Computed values

## AgPbTeI (#156)
DFT (r2SCAN) results
net magnetic moment μ: 0.00 μB/atom

## CsSrPSeS3 (#62)
r²SCAN+rVV10 results
K_0: 20 GPa